According to transition-state theory on rev-vdW-DF2//r²SCAN+rVV10, the reaction Mo(CO)6 → Mo(CO)5* + CO* at a full inhibitor layer of trimethoxy(propyl)silane (bound by Si(nPr)(OMe)3 → SiC5H13O2* + CH2O* + ½ H2; 2.0 per nm²) on W(110) (clean surface) (1.48 nm² surface unit cell, gas-phase pressure of 10 Pa) (remark: not checked against measurements; a higher saddle may lie on the way; the inhibitors move aside, over an unknown barrier; with estimated vibrations) has a log10 of the forward turnover frequency in s⁻¹ at 250 °C, neglecting the reverse reaction of 4.2.
At the transition-state theory on rev-vdW-DF2//r²SCAN+rVV10 level, the reaction MoCl5 → MoCl4* + Cl* at a full inhibitor layer of C6H6 (bound by C6H6 → C6H5* + ½ H2; 2.6 per nm²), less one molecule per cell, on Mo(110) (clean surface) (1.54 nm² surface unit cell, gas-phase pressure of 10 Pa) (remark: not checked against measurements; its electronic state is in doubt; no saddle was found; the products lie above the transition state; with estimated vibrations) shows a log10 of the forward turnover frequency in s⁻¹ at 400 °C, neglecting the reverse reaction of 4.1.
At the transition-state theory on ωB97M-V//r²SCAN+rVV10 level, the reaction MeSO3H → CH3SO3* + H* (MeSO3H = methanesulfonic acid) on amorphous Si3N4 with 4.3 NH2 and 4.3 NH per nm² (1.16 nm² cell, gas at 10 Pa) (remark: r2SCAN+rVV10 missed its lab check on sticking probabilities; its edge-sharing tetrahedra may be unusually reactive; no saddle was found; one patch of a glass that a learned potential made; the slab has a lower form) shows a log10 of the forward turnover frequency in s⁻¹ at 250 °C, neglecting the reverse reaction of 4.4.
At the transition-state theory on rev-vdW-DF2//r²SCAN+rVV10 level, the reaction [C2H3O2]* + Hf(NMe2)4 → NMe2* + [C2H3O2]Hf(NMe2)3* (Hf(NMe2)4 = tetrakis(dimethylamido)hafnium) at a full inhibitor layer of acetic acid (bound by AcOH + OH* → C2H3O2* + H2O; 4.1 per nm²) on amorphous MoO3 with 4.1 OH/nm² (model of the native oxide on Mo) (1.46 nm² surface unit cell, gas-phase pressure of 10 Pa) (remark: not checked against measurements; a lower path may exist; a structure isn't fully relaxed; from a constrained structure, not a true saddle; includes a rearrangement of the surface; one patch of a glass that a learned potential made; the reference layer relaxed to a lower form; with estimated vibrations) shows a log10 of the forward turnover frequency in s⁻¹ at 250 °C, neglecting the reverse reaction of 3.1.
At the transition-state theory on r²SCAN+rVV10 level, the reaction Ru(tmm)(CO)3 → Ru(tmm)(CO)2* + CO* (Ru(tmm)(CO)3 = tricarbonyl(trimethylenemethane)ruthenium) at a full inhibitor layer of (dimethylamino)trimethylsilane (bound by SiMe3(NMe2) → SiC5H14N* + ½ H2; 1.9 per nm²), less one molecule per cell, on Ru(0001) (clean surface) (1.57 nm² surface unit cell, gas-phase pressure of 10 Pa) (remark: not checked against measurements; no saddle was found; the products lie above the transition state; with estimated vibrations) shows a log10 of the forward turnover frequency in s⁻¹ at 250 °C, neglecting the reverse reaction of 4.2.
According to transition-state theory on r²SCAN+rVV10, the reaction HfCl4 → HfCl3* + Cl* at a full inhibitor layer of bis(dimethylamino)dimethylsilane (bound by SiMe2(NMe2)2 + H* → SiC4H12N* + C2H7N; 1.9 per nm²) on disordered RuO2 layer on Ru(0001), with 3.8 OH per nm² (a model of ruthenium's native oxide) (1.57 nm² cell, gas at 10 Pa) (remark: not checked against measurements; one patch of a glass that a learned potential made; with estimated vibrations) has a log10 of the forward turnover frequency in s⁻¹ at 250 °C, neglecting the reverse reaction of 4.1.
At the transition-state theory on HSE06-D3(BJ)//r²SCAN+rVV10 level, the reaction BuPO3H2 → PC4H10O3* + H* (BuPO3H2 = butylphosphonic acid) on amorphous HfO2 with 6.7 OH/nm² (1.19 nm² surface unit cell, gas-phase pressure of 10 Pa) (remark: r2SCAN+rVV10 missed its lab check on sticking probabilities; no saddle was found; one patch of a glass that a learned potential made) shows a log10 of the forward turnover frequency in s⁻¹ at 250 °C, neglecting the reverse reaction of 4.3.
According to transition-state theory on ωB97M-V//r²SCAN+rVV10, the reaction SiMe3(NMe2) → SiC5H15N(H)* (in which the surface's O-H bond parts, with what it took from the surface in brackets; SiMe3(NMe2) = (dimethylamino)trimethylsilane) on GaN(0001) with θ(OH) = 0.75 and θ(H2O) = 0.25 per top-layer Ga atom (1.05 nm² surface unit cell, gas-phase pressure of 10 Pa) (remark: r2SCAN+rVV10 missed its lab check on sticking probabilities; no saddle was found; the polar slab has an unscreened field; the slab has a lower form) has a log10 of the forward turnover frequency in s⁻¹ at 250 °C, neglecting the reverse reaction of 4.3.
According to transition-state theory on r²SCAN+rVV10, the reaction Ru(tmm)(CO)3 → Ru(tmm)(CO)2* + CO* (Ru(tmm)(CO)3 = tricarbonyl(trimethylenemethane)ruthenium) at a full inhibitor layer of 1-hexyne (bound by BuCCH → C6H9* + ½ H2; 5.6 per nm²), less one molecule per cell, on bare (100) face of TiN (1.78 nm² surface unit cell, gas-phase pressure of 10 Pa) (remark: not checked against measurements; a higher saddle may lie on the way; no saddle was found; the products lie above the transition state; with estimated vibrations) has a log10 of the forward turnover frequency in s⁻¹ at 250 °C, neglecting the reverse reaction of 0.9.
According to transition-state theory on optB88-vdW//r²SCAN+rVV10, the reaction O-H* + Mo(C6H6)2 → O-Mo(C6H6)(C6H6·H)* at a full inhibitor layer of (dimethylamino)trimethylsilane (bound by SiMe3(NMe2) + H* → SiC3H9* + C2H7N; 2.8 per nm²) on amorphous SiO2 with 4.1 OH/nm² (1.45 nm² surface unit cell, gas-phase pressure of 10 Pa) (remark: not checked against measurements; a spectator ligand has slipped on or left its metal; a structure isn't fully relaxed; one patch of a glass that a learned potential made; the slab has a lower form; with estimated vibrations) has a log10 of the forward turnover frequency in s⁻¹ at 250 °C, neglecting the reverse reaction of -24.9.
According to transition-state theory on rev-vdW-DF2//r²SCAN+rVV10, the reaction AlMe3 → AlMe2* + Me* (AlMe3 = trimethylaluminium) on Co(0001) (clean surface) (0.84 nm² surface unit cell, gas-phase pressure of 10 Pa) (remark: this method missed its lab check on sticking probabilities; a lower, reacted state exists; no saddle was found; the adsorbed molecule has a nearly broken bond) has a log10 of the forward turnover frequency in s⁻¹ at 250 °C, neglecting the reverse reaction of 4.4.
According to transition-state theory on r²SCAN+rVV10, the reaction Hf(MeCp)2Me(OMe) → Hf(MeCp)2(OMe)* + Me* (Hf(MeCp)2Me(OMe) = methoxo(methyl)bis(methylcyclopentadienyl)hafnium) on bare amorphous Al2O3 (1.11 nm² cell, gas at 10 Pa) (remark: this method missed its lab check on sticking probabilities; no saddle was found; one patch of a glass that a learned potential made; the adsorbed molecule has a nearly broken bond) has a log10 of the forward turnover frequency in s⁻¹ at 250 °C, neglecting the reverse reaction of 4.1.
At the transition-state theory on r²SCAN+rVV10 level, the reaction BuPO3H2 → PC4H11O3(H)* (in which the surface's O-H bond parts, with what it took from the surface in brackets; BuPO3H2 = butylphosphonic acid) on a-WO3 with 4.1 OH/nm² (W native oxide model) (1.46 nm² surface unit cell, gas-phase pressure of 10 Pa) (remark: this method missed its lab check on sticking probabilities; no saddle was found; one patch of a glass that a learned potential made) shows a log10 of the forward turnover frequency in s⁻¹ at 250 °C, neglecting the reverse reaction of 4.3.